Computed values

Task: estimate the DFT-HSE06 result for C migration by the interstitial mechanism in β-Ga2O3 (C2/m) (path: the lowest for long-range travel along one line, charge +4) (remark: not checked against measurements).
Answer: Em 1.44 eV

Task: estimate the binary-encounter-Bethe (BEB) theory on Hartree-Fock orbitals with an ωB97M-V threshold result for gaseous V(O)H (name: hydridooxovanadium) (remark: not checked against measurements; Hartree-Fock's electronic state may differ from DFT's).
Answer: electron-impact TICS at 70 eV 5.62 Å², electron-impact TICS at 100 eV 5.58 Å², electron-impact TICS at 200 eV 4.68 Å², electron-impact TICS at 500 eV 2.91 Å² and electron-impact TICS at 1000 eV 1.81 Å²

Task: estimate the RPBE-D3//r²SCAN+rVV10 result for hexafluorobutadiene adsorbed on Si0.5Ge0.5(100)-(2×1), with one H on each dimer atom (adsorbed as the whole molecule, 0.82 per square nanometre) (remark: not checked against measurements; one random arrangement of the alloy; at best metastable, as a reacted form is lower in r2SCAN+rVV10).
Answer: E_ads (negative for stable adsorption) -0.23 eV

Q: What does detailed balance with unit sticking on optB88-vdW//rev-vdW-DF2 give for adsorbed SiCl₃CH₃ on Si-terminated CoSi₂(111) (remark: the same calculation in rev-vdW-DF2 missed its lab check on binding energies)?
A: The log10(kd/s⁻¹) for desorption at 200 °C is 11.1, the log10(kd/s⁻¹) for desorption at 300 °C is 11.9 and the log10(kd/s⁻¹) for desorption at 400 °C is 12.4.

Task: estimate the DFT-r2SCAN result for indium- and yttrium-codoped wurtzite AlN, with 8.33% and 8.33% of cation sites occupied, respectively (cell and ions relaxed to zero stress, single Al₄₀In₄Y₄N₄₈ SQS cell).
Answer: longitudinal bulk acoustic wave velocity along the c axis, open circuit 9.43 km s⁻¹

Q: What does DFT-PBEsol give for a 3-atom Ag cluster on Ag(111) (unreacted with the surface) (remark: the same calculation in r2SCAN+rVV10 missed its lab check)?
A: The energy of the heaped or upright form less the flat-lying form is 0.75 eV.

Task: estimate the rev-vdW-DF2 result for gaseous Ni(C6H14NO)2 (C6H14NO has SMILES CN(C)C(C)(C)C[O-]) (from the crystal with space group Pbca, 4 formula units per primitive cell).
Answer: dipole moment 0.00 D, lowest ω_harm 36 cm⁻¹, average Ni–O bond length 1.847 Å and average Ni–N bond length 1.944 Å

Task: estimate the r²SCAN+rVV10 result for the reaction [C4H10O3Si]H* + RuO4 → [C4H10O3Si]ORuO2(OH)* at a full inhibitor layer of butyltrihydroxysilane (bound by Si(nBu)(OH)3 + NH2* → SiC4H11O3* + NH3; 3.4 per nm²) on a-Si₃N₄ with 4.3 NH₂/nm² and 4.3 NH/nm² (A = 1.16 nm² per cell) (remark: not checked against measurements; its edge-sharing tetrahedra may be unusually reactive; one patch of a glass that a learned potential made; the slab has a lower form).
Answer: transition-state energy referenced to the reactants at infinite separation 0.43 eV, reaction barrier from the adsorbed state 0.88 eV and reaction energy from the separated reactants to the adsorbed products -1.30 eV

Task: estimate the r²SCAN+rVV10 result for t-ZrO₂:Gd (P42/nmc) with 6.25% Gd on the cation sublattice and 1.56% charge-compensating V_O on the O sublattice (epitaxial constraint: polar phase (111), biaxial strain 0%, orientation of lowest energy for this phase, 1 SQS, Zr₃₀Gd₂O₆₃).
Answer: mean Z* of Gd 4.06 e, mean Z* of Zr 5.42 e and mean Z* of O -2.71 e

Task: estimate the LDA + Kubo-Greenwood on PBEsol geometries result for random substitution of rhodium by silicon in Rh (Fm3̄m) (defect-to-lattice-site ratio 5.8:100, frozen ions, orientationally averaged) (remark: not checked against measurements).
Answer: residual resistivity ρ0 21.1 μΩ cm and concentration-normalised residual resistivity of the defects 3.7 μΩ cm per % of sites

Q: What does DFT (LDA) give for wurtzite AlN with Lu on 50% of the cation sites (stress-free, one quasi-random Al24Lu24N48 cell, lowest unconstrained path found for polarization reversal in 48 formula units) (remark: not checked against measurements)?
A: The polarisation switching barrier is 37.9 meV per formula unit.

Task: estimate the RPBE//r²SCAN+rVV10 result for the removal of one surface atom as Al(g) on initially bare Al(110), after adsorbing 13.3 I per nm² (0.90 nm² cell) (remark: not checked against measurements; a rebuilt layer, which a real surface needn't reach; an upper bound).
Answer: energy of removal at the most favourable site found, using surface ligands where any are needed 1.57 eV

Q: What does optB88-vdW//rev-vdW-DF2 give for CF₃C(O)CC(O)O(ads) on Cu(111) (remark: the same calculation in rev-vdW-DF2 missed its lab check)?
A: The formation energy referenced to gas-phase H₂O, CH₄, HF and H₂ is 7.99 eV.

Task: estimate the B2GP-PLYP-D3(BJ)//ωB97X-D3(BJ) result for the gas-phase dissociative ionization e⁻ + ZrCl2(OMe)2 → ZrCl(OMe)2⁺ + Cl + 2 e⁻ (remark: not checked against measurements).
Answer: thermodynamic energy threshold E_thr at 0 K 11.55 eV

Q: What does DFT-r2SCAN give for an isolated [100] nanowire with a diameter of 0.43 nm, made of Ni1 Si2 (Fm3̄m) (6 atoms/cell, cell formula Ni₂Si₄, 300 K, I ∥ wire axis) (remark: not checked against measurements; partly reconstructed from the ideal cut; gapped, so only thermal carriers conduct and the value is very unsure)?
A: The ballistic conductance is 0.0708 G₀, the ballistic conductance normalised to cross-sectional area is 0.0379 ×10¹⁵ S/m², the ballistic conductance per unit area relative to bulk is 0.0725 and the bulk-normalized conductivity (CRTA, same τ as bulk) is 0.0221.

Task: estimate the RPBE//rev-vdW-DF2 result for CH₂NCH(ads) → CH₂(ads) + HCN(ads) on NiSi(010) (Ni–Si termination, axis order b < a < c).
Answer: energy barrier for the surface reaction from the adsorbed initial state 1.18 eV

Q: What does ωB97M-V/C-PCM//B3LYP-D4 with no outer waters and a literature proton hydration energy give for the reaction [WO₂Cl(OH)₃]²⁻ + Cl⁻ + H⁺ ⇌ [WO₂Cl₂(OH)₂]²⁻ + H₂O in aqueous solution (remark: not checked against measurements, and ωB97M-V/SMD's mean absolute error on binding constants is 8.1 log units)?
A: The log_10 K (25 °C) is 8.1.

Q: What does HSE06//r²SCAN+rVV10 give for the clean p(2×2)-reconstructed Ge(100) surface with asymmetric (buckled) dimers after uptake of 3.1 HCl/nm² (surface area of 1.28 nm² per cell) (remark: r2SCAN+rVV10 missed its lab check on level shifts)?
A: The vacuum level shift relative to the unmodified surface, referenced to the electrostatic potential deep in the slab is 0.95 eV.

Task: estimate the RPBE + transition-state theory with r²SCAN vibrations result for Hf1 Si2 (Cmcm) (exactly stoichiometric) (remark: the same calculation in r2SCAN missed its lab check on diffusion in compounds; a lower path may exist).
Answer: activation energy for net-transport (not tracer) diffusion of Si along the b axis at 300 °C 2.21 eV, lg D of Si parallel to b at 100 °C, mass-transport diffusivity rather than tracer diffusivity, D in cm² s⁻¹ -31.0, lg D of Si parallel to b at 300 °C, mass-transport diffusivity rather than tracer diffusivity, D in cm² s⁻¹ -20.6 and lg D of Si parallel to b at 400 °C, mass-transport diffusivity rather than tracer diffusivity, D in cm² s⁻¹ -17.7

Task: estimate the DFT-PBEsol result for the band of the Hf-Cl stretch of Cl bonded to Hf (the lower in wavenumber of 2 such; 2 modes per cell) at the reacting site after the step HfCl4 → HfCl3* + Cl* on bare GaAs(110) (in-plane cell area of 1.4 nm²) (remark: not checked against measurements; the product may have lower forms).
Answer: IR intensity per cell from the dynamic dipole normal to the surface 0.4 km/mol

Q: What does PBEsol ΔSCF on HSE06 geometries give for a Ga atom (bonded to 4 P at 2.36 Å; 2.7 Å into the GaP from the interface) in a stack of heteroepitaxial GaP on Si(001) constrained to the substrate's in-plane lattice constant (remark: atoms' shifts narrowly missed their lab check; one small model of the interface)?
A: The core-level shift (CLS) of Ga 2p from its mean binding energy at interior sites of the GaP is -0.02 eV, the initial-state Ga 2p binding-energy shift with respect to the average line position in the GaP interior is 0.01 eV and the Ga 2p binding-energy shift due to final-state effects (reference: average line inside the GaP) is -0.03 eV.

Q: What does CCSD(T)//ωB97X-D3(BJ) give for the gas-phase dissociative ionization e⁻ + Ge(NMe2) → Ge⁺ + NMe2 + 2 e⁻ (remark: not checked against measurements)?
A: The thermodynamic energy threshold E_thr at 0 K is 11.03 eV.

Q: What does r²SCAN + Landauer transport give for the Al-terminated θ-CuAl₂(110)/O/Al₂-terminated θ-CuAl₂(110) junction with 14.7 O atoms/nm² (stacking from bottom to top, close-packed rows parallel) (remark: this method missed its lab check on sharp joins of pure metals; an idealized interface; may not be converged; a lower structure may exist)?
A: The area-normalized resistance is 16.8 fΩ m², the average electron reflection coefficient is 93.8 % and the G/A (Landauer) is 0.05575 ×10¹⁵ S/m².

Q: What does transition-state theory on rev-vdW-DF2//r²SCAN+rVV10 give for the reaction O-H* + MoOF4 → O-MoOF3* + HF at a full inhibitor layer of bis(dimethylamino)dimethylsilane (bound by SiMe2(NMe2)2 + H* → SiC4H12N* + C2H7N; 1.8 per nm²) on OH-terminated amorphous Al₂O₃ (7.2 OH nm⁻²) (1.11 nm² supercell, gas pressure 10 Pa) (remark: not checked against measurements; a higher saddle may lie on the way; one patch of a glass that a learned potential made; the slab has a lower form; with estimated vibrations)?
A: The lg(r_net / s⁻¹) per site, competing pathways excluded, T = 250 °C is 4.2, the lg(r_net / s⁻¹) per site, competing pathways excluded, T = 400 °C is 4.1 and the lg(r_net / s⁻¹) per site, competing pathways excluded, T = 550 °C is 3.7.

Task: estimate the ωB97M-V/SMD//B3LYP-D4 result for the first intermediate in the aqueous cleavage of the Si-Ge bond of SiH2(OH)-GeH3 (a cluster model of SiGe) by water (3 further explicit waters, in pure water, associative path; at this point: adduct).
Answer: WBI of the Si–Ge bond to the leaving group 0.71, IAO charge on the central Si atom 1.08 e and partial charge on the leaving germanium from intrinsic atomic orbital analysis -0.04 e

Task: estimate the ωB97M-V/SMD//B3LYP-D4 result for the aqueous cleavage of the Ge-O bond of Ge(OH)3-OGeH3 (a cluster model of GeO2) by HF2⁻ (3 further explicit waters, etchant at 1 mol/L, associative path) (remark: this method missed its lab check).
Answer: G_rel of the reactant complex (RC) at 25 °C, with the infinitely separated reactants set to zero 11.7 kJ/mol, G_rel of the 1st TS (forming Ge–F bond, 25 °C, zero at separated reactants) 36.4 kJ/mol, Gibbs free energy of the first intermediate (adduct) relative to the separated reactants at 25 °C 8.3 kJ/mol, ΔG of TS2 vs. separated reactants (H transfer, 25 °C) 26.1 kJ/mol, relative free energy at 25 °C of the adduct formed as the second intermediate, with the sum of the isolated reactants set to zero 6.5 kJ/mol and TS3 free energy vs. free reactants (Ge-O bond rupture, 25 °C) 21.4 kJ/mol

Task: estimate the DFT-PBEsol result for the P21/c monoclinic phase of HfO₂ with Sn dopants occupying 6.25% of cation sites (epitaxial constraint: polar phase (111), biaxial strain +2%, orientation of lowest energy for this phase, 1 SQS, Hf₃₀Sn₂O₆₄) (remark: not checked against measurements).
Answer: average clamped static dielectric constant 19.1, static permittivity normal to the film at fixed strain, with its long axis at about 55° to the film's normal, its twofold axis at about 55° to the film's normal and the normal within its obtuse angle 19.8, average high-frequency dielectric constant ε∞ 5.11, smallest principal component of the clamped static dielectric tensor 15.9, ε2^S (static, ε1^S ≤ ε2^S ≤ ε3^S, principal values) 20.2 and largest principal static dielectric constant at fixed strain 21.1

Task: estimate the LDA on r²SCAN+rVV10 geometries result for an unsupported (1̄11) nanosheet comprising 6 cationic layers of m-HfO₂ (P21/c) (bare slab, 2 Gd_Hf + 1 V_O per 44 Å² cell, Gd in the topmost cation layer) (remark: the same calculation in r2SCAN+rVV10 missed its lab check).
Answer: ΔE_seg with respect to the film centre (negative favours segregation) -1.215 eV per Gd

Q: What does ωB97M-V//ωB97X-D3(BJ) give for the gas-phase ion-pair formation e⁻ + GeCl2(OtBu) → GeCl(OtBu)⁺ + Cl⁻ + e⁻ (remark: not checked against measurements)?
A: The thermodynamic energy threshold E_thr at 0 K is 7.52 eV.

Q: What does r²SCAN-D4//ωB97X-D3(BJ) give for gaseous Te2 (name: ditellurium) (remark: not checked against measurements)?
A: The ionisation energy (vertical) is 8.18 eV, the adiabatic ionisation potential (AIP) is 8.23 eV, the vertical EA is 1.87 eV and the anion vertical detachment energy is 2.03 eV.

Task: estimate the ωB97X-D3(BJ) result for gaseous TaCl3⁺ (doublet, cation of: tantalum trichloride).
Answer: centre-to-ligand Ta–Cl distance 2.202 Å and θ(Cl–Ta–Cl) 120 °

Q: What does PBEsol (partly with r²SCAN force constants) + T-matrix and Boltzmann transport give for an As(B) center in c-BN (defect charge +1, spin moment 1 μB, 1×10²⁰ defects per cm³, phonon-electron scattering not included) (remark: the same calculation in r2SCAN missed its lab check on dopants that give free carriers; the defect's scattering is probably a little low; leaves out scattering by the defect's spin or reorientation; from a small supercell, whose images affect the defect strongly)?
A: The average phonon-defect scattering rate at 3 THz due to force-constant changes only is 0.19 ns⁻¹, the average phonon-defect scattering rate at 4 THz due to force-constant changes only is 0.65 ns⁻¹, the average phonon-defect scattering rate at 6 THz due to force-constant changes only is 4.1 ns⁻¹, the average phonon-defect scattering rate at 8 THz due to force-constant changes only is 18 ns⁻¹, the average phonon-defect scattering rate at 12 THz due to force-constant changes only is 130 ns⁻¹ and the average phonon-defect scattering rate at 16 THz due to force-constant changes only is 110 ns⁻¹.